Simulation summary

Formula & Method & Magnitude of the SO$_{2}$ adsorption energy [kJ mol⁻¹] & Magnitude of the CO$_{2}$ adsorption energy [kJ mol⁻¹] & Limiting pore diameter [Å] & Pore volume fraction [%] \\
\hline
Zn(pyrazine)[Pt(CN)4] at −0.4% strain & r²SCAN-D4 & 69.0 & 41.7 & 3.9 & 52.4 \\